Computed values

r2SCAN predicts that LaScZr2S6 (space group No. 12) has a computed Eg of 0.00 eV.
HSE06 gives CdPt3O6 (space group No. 65) a computed Eg of 1.21 eV.
HSE06 predicts that WCd7As16 (space group I222) has a computed Eg of 0.52 eV.
HSE06 with spin-orbit coupling predicts that CaPb2S3 (space group No. 71) has a computed Eg of 1.27 eV.
r2SCAN gives Fe2W2O9 (space group Cmmm) a computed Eg of 0.00 eV.
HSE06 predicts that Y3ScO6 (space group No. 146) has a computed Eg of 6.21 eV.
HSE06 predicts that CsNdZnTe3 (space group No. 63) (remark: 4f levels left out) has a computed Eg of 2.10 eV.
HSE06 predicts that RbGeOF (space group No. 33) has a computed Eg of 4.20 eV.